Computed values

We ran LAK on HfTi₂CN₂ (P3̄m1) and found that its DOS near E_F (about ±0.4 eV) is 0.310 states/eV per atom.
We ran PBEsol on Au_{Ag} (9-fold site) in AgYMg (P31m) (1 in 9) and found that its DOS near E_F (about ±0.4 eV) is 0.836 states/eV per atom.
We ran PBEsol on SnZnLi₃Pt₃ (Pmm2) and found that its DOS near E_F (about ±0.4 eV) is 0.401 states/eV per atom.
When Al₃Ni₄CoSi₂ (Amm2) is calculated with BLYP, the DOS near E_F (about ±0.4 eV) is 0.411 states/eV per atom, the spin polarization near E_F is -3.94 % and the maximum atom-resolved spin moment is 0.267 μ_B.